Computed values

| Formula | Symmetry | Case | Theory | Remark | Result |
|---|---|---|---|---|---|
| diamond (carbon) | - | substitutional Au, charge -2, spin 1/2, about Cs symmetry, nucleus: Au with 7 C at 1.91 to 2.53 Å, part of the defect, 1.92 Å from the atom with the most spin | PBEsol on HSE06 geometries | - | spin density integrated over the atom's Voronoi cell 0.236 electrons |
| free-standing rs-GaN(100) (bulk space group Fm-3m, thickness of 8 cation layers) | - | 2×2 supercell, 3 H2O adsorbed on each surface per 36 Å² cell | one-shot HSE06 on r2SCAN+rVV10 orbitals and geometries | not checked against measurements | energy difference between the parent bulk and wurtzite (P63mc), parent minus wurtzite 971.7 meV per cation |
| wurtzite aluminum nitride | - | complex formed by interstitial H and a substitutional Ti impurity at the Al site, total magnetic moment 0 μB for q = +2 and 1 μB for q = +1, metastable configuration at q = +2 | HSE06 hybrid DFT | one charge is never the lowest (negative U); the pair isn't bound at some charges; such barriers missed their lab check, and real ones can be far lower | electron capture barrier from Marcus theory (initial charge state +2) 1.28 eV; height of the crossing point above the initial-state minimum in the configuration coordinate diagram, hole capture at q = +1 0.83 eV; Marcus barrier height for hole trapping at the defect with charge +1 0.72 eV |
| diniobium nitride | P-31m, trigonal | La diffusion via vacancies, substitutional on the Nb site, paired with V_Nb | optB86b-vdW on r2SCAN geometries | the same calculation in r2SCAN missed its lab check | diffusion activation energy at constant vacancy concentration 2.73 eV |
| hydroxylated bixbyite In2O3(111), with 3.4 bridging OH per nm² | - | C atom (in C12H33HfN4; bonded to 3 H and N; C-N 1.46 Å; one of 3 alike) of reacted Hf(NEtMe)4 (turned into C12H33HfN4 (with H from the slab, on O)), coverage 0.56 per nm² | HSE06 ΔSCF on r2SCAN+rVV10 geometries | its lab check passed, but had no case like this; other products may be lower | C 1s core ionization energy (relative to the vacuum level of the surface with no adsorbate, calibrated using one experimental peak) 289.99 eV |
| the gas-phase oxidative addition Mo(EtCp)2 + HCl → MoH(EtCp)2Cl | - | - | transition-state theory with Eckart tunneling on ωB97M-V//ωB97X-D3(BJ) | this method missed its lab check on rates; needs a change of spin, so may be far slower; may be far slower at low pressure | log_10(reactive collisions/total collisions) at 100 °C for the triplet path in the high-P limit -5.4; log_10(reactive collisions/total collisions) at 200 °C for the triplet path in the high-P limit -5.2; log_10(reactive collisions/total collisions) at 300 °C for the triplet path in the high-P limit -5.0; log_10(reactive collisions/total collisions) at 400 °C for the triplet path in the high-P limit -4.9 |
| monoclinic (P21/c) ZrO2 with Sr on 3.12% of the cation sites, compensating vacancies on 1.56% of the O sites and uncompensated vacancies on 3.12% of the O sites | - | stress-free, one quasi-random Zr31SrO61 cell | HSE06 on r2SCAN+rVV10 geometries | not checked against measurements | energy relative to the polar o-phase (Pca2_1) -38.6 meV per formula unit |
| the reaction AlCpCl2* → AlCpCl* + Cl* on Al-terminated NiAl(100) | - | - | r2SCAN+rVV10//rev-vdW-DF2 | this method puts whole depositions too far uphill; an adsorbate's ring lies on the surface, and has nearly left its metal | surface reaction energy ΔE, each adsorbate in its own cell -0.29 eV |
| alpha-quartz silica | - | complex formed by the O self-interstitial and a substitutional S impurity at the O site, charge -1, spin 1/2, about C1 symmetry, nucleus: O with 2 Si at 1.62 Å, 2.77 Å from the atom with the most spin | r2SCAN on HSE06 geometries | this charge is never the stable one; in a test radical the isotropic part was over 25% off the all-electron value | isotropic hyperfine parameter a for ¹⁷O -9.69 MHz; A_dip(¹⁷O) (A∥ = A_iso + 2A_dip) -3.31 MHz |
| zinc-blende GaAs | F-43m | Mg on Ga's site next to a vacancy of As, charge +1, spin 1/2, about C3v symmetry, nucleus: As with 4 Ga at 2.43 to 2.49 Å, 2.43 Å from the atom with the most spin, mean of 3 alike | DD-PBE0 on HSE06 geometries | this charge is never the stable one; not fully relaxed; the isotropic part lacks core polarization | isotropic part of the ⁷⁵As hyperfine interaction -1.97 MHz; ⁷⁵As anisotropic hyperfine constant b (A∥ = a + 2b) 5.77 MHz |
| MoSi2 | I4/mmm | cleavage through a sheet of C on Si sites in the (001) plane, C11b structure, 2.44 C per nm² or 1 per 4 primitive cells of the plane, neutral cell, cut between atomic planes 1.33 Å apart, with Si outermost on both sides | r2SCAN meta-GGA | not checked against measurements | change in the work of rigid separation from the pure host value, per carbon atom -1.94 eV; theoretical cohesive strength for rigid-block separation 31.1 GPa; relative change in maximum cleavage stress compared with the pristine crystal -12.1 % |
| diamond-cubic germanium | - | complex formed by substitutional Si and substitutional In, at the measured lattice, charge -1, C3v symmetry, local vibrational mode: the highest of 2, 2-fold degenerate | RPBE | - | harmonic mode frequency ω (64-site supercell, Brillouin zone sampled at one point) 400 cm-1 |